Cs₂Ge₂Pt (space group P3̄m1) was studied in MS2, where its enthalpy of formation equals -0.02 eV per atom.

CoSi₂Ta (space group Pnma) was studied in DFT (PBE), where its enthalpy of formation equals -0.34 eV per atom.

Within rSCAN, cristobalite-type BPO4 (space group I-4) is found to have an enthalpy of formation of -2.55 eV per atom.

Bi2Sb2SeTe5 (space group Cm) was studied in PBE+D3(BJ), where its enthalpy of formation equals -0.20 eV per atom.

Within DFT (LDA), Co₃Fe₄Ni (space group Cmmm) (remark: doubtful: it includes the strain energy of another functional's geometry) is found to have an enthalpy of formation of 0.09 eV per atom.

Ga4PAs3 (space group Pc) was studied in DFT (PBEsol), where its enthalpy of formation equals -0.33 eV per atom.

Ag₆AlSn (space group Pmm2) was studied in DFT (LDA), where its enthalpy of formation equals -0.07 eV per atom.

Within MACE-MPA-0 (machine-learned potential), MgNbO₃ (space group Pm3̄m) is found to have an enthalpy of formation of -2.21 eV per atom.